Calculated properties

Crystal  System  Theory  Net spin on the atom (in its Voronoi cell) [electrons]  Net s spin on the atom (in its PAW sphere) [electrons]  Net p spin on the atom (in its PAW sphere) [electrons]  Net d spin on the atom (in its PAW sphere) [electrons]
beta-N4Si3  B_Si–C_Si center, charge +1, spin 1, about Cs symmetry, nucleus: Si with 4 N at 1.70 to 1.81 Å, 1.81 Å from the atom with the most spin  HSE06  0.005  -0.005  -0.012  0.010